Computed values

compound	symmetry	method	remark	ΔH_mix relative to La2OS2 (Ibam) and La2OTe2 (Ibam) [meV atom⁻¹]
La4O2TeS3	Cm, monoclinic	hybrid DFT (HSE06)	doubtful: it includes the strain energy of another functional's geometry	43.77